DFT results

DFT (r2SCAN) predicts that Sr4RhGa3 (space group Pmm2) has a mean net atomic charge of Sr from Bader analysis of 1.27 e, a mean net atomic charge of Rh from Bader analysis of -1.68 e and a mean net atomic charge of Ga from Bader analysis of -1.13 e.
r2SCAN+rVV10 predicts that Sr2InBi2 (space group Cmc21) has a mean net atomic charge of Sr from Bader analysis of 1.36 e, a mean net atomic charge of In from Bader analysis of -0.03 e and a mean net atomic charge of Bi from Bader analysis of -1.35 e.
DFT (r2SCAN) predicts that Sc2RhSn6 (space group Cmmm, #65) has a mean net atomic charge of Sc from Bader analysis of 1.44 e, a mean net atomic charge of Rh from Bader analysis of -0.95 e and a mean net atomic charge of Sn from Bader analysis of -0.32 e.
DFT (r2SCAN) gives MgPtAuIn (space group P4mm, #99) a mean net atomic charge of Mg from Bader analysis of 1.64 e, a mean net atomic charge of Pt from Bader analysis of -1.33 e, a mean net atomic charge of Au from Bader analysis of -1.08 e and a mean net atomic charge of In from Bader analysis of 0.77 e.